crystal	space group	system	functional	remark	result
wurtzite GaN	P63mc	Sb on Ga's site, net spin 1 μB at charge +1 and 0 μB at charge 0	r2SCAN	one vibration describes it poorly; such barriers missed their lab check, and real ones can be far lower	E$_{b}$,n (classical, CC diagram, q = +1 before capture) 0.11 eV
4H-SiC	P6$_{3}$mc	V$_{C}$, k configuration on the C sublattice, M(q = 0) = 0 μ_B, M(q = -1) = 1 μ_B	r2SCAN	a lower electronic state was found; one charge is never the lowest (negative U); the carrier changes its orbital on the way; from an extrapolated curve; such barriers missed their lab check, and real ones can be far lower	E$_{b}$,n (classical, CC diagram, q = 0 before capture) 0.03 eV
monoclinic HfO$_{2}$	P2$_{1}$/c	Br$_{O}$, O site in a shell of 3 Hf, mean radius 2.08 Å, charge states +5 and +4 with net moments of 0 μB and 1 μB respectively	r2SCAN	it has rearranged away from the named sites; one charge is never the lowest (negative U); an unsure charge correction; one charge would lose its carrier to a band; the host also self-traps holes; such barriers missed their lab check, and real ones can be far lower	classical hole capture barrier at charge +4 from the configuration coordinate diagram 0.82 eV
zincite (ZnO)	-	N$_{O}$, total magnetization (μB): 2 for q = +3, 1 for q = +2	HISS	one charge is never the lowest (negative U); from an extrapolated curve; such barriers missed their lab check, and real ones can be far lower	E$_{b}$,n (classical, CC diagram, q = +3 before capture) 0.07 eV
β-Ga2O3	C2/m	Te on O's site, on the O site with 3 Ga neighbours at a mean 1.91 Å, net spin 0 μB at charge +4 and 1 μB at charge +3	r2SCAN	the same atoms are lower as another defect; a lower electronic state was found; one charge is never the lowest (negative U); one vibration describes it poorly; from an extrapolated curve; such barriers missed their lab check, and real ones can be far lower	E$_{b}$,n (classical, CC diagram, q = +4 before capture) 0.02 eV; electron capture barrier from Marcus theory (initial charge state +4) 0.02 eV
wurtzite AlN	P6$_{3}$mc	Sn$_{Al}$, total magnetization (μB): 0 for q = +1, 1 for q = 0	DD-r2SCAN	one charge is never the lowest (negative U); from an extrapolated curve; such barriers missed their lab check, and real ones can be far lower	E$_{b}$,n (classical, CC diagram, q = +1 before capture) 0.09 eV
β-Si3N4	P63/m	Si on N's site next to a vacancy of N, on the N site with 3 Si neighbours at a mean 1.74 Å and the N site with 3 Si neighbours at a mean 1.74 Å, net spin 0 μB at charge -2 and 1 μB at charge -3	r2SCAN	such barriers missed their lab check, and real ones can be far lower	E$_{b}$,n (classical, CC diagram, q = -2 before capture) 0.07 eV; electron capture barrier from Marcus theory (initial charge state -2) 0.07 eV
corundum (Al$_{2}$O$_{3}$)	-	C$_{i}$, total magnetization (μB): 0 for q = 0, 1 for q = -1	HISS	a lower electronic state was found; such barriers missed their lab check, and real ones can be far lower	E$_{b}$,n (classical, CC diagram, q = 0 before capture) 0.84 eV; electron capture barrier from Marcus theory (initial charge state 0) 0.58 eV; ΔE$_{b}$ for h⁺ capture (Marcus), initial charge state -1 1.86 eV